1. monoclinic Pb16Ca7Ba (space group Pm): DFT-PBEsol (remark: doubtful: the cell and its end members may not have kept one structure) excess enthalpy over a mechanical mixture of Pnma BaPb2 and Pnma CaPb2 9.180 meV atom⁻¹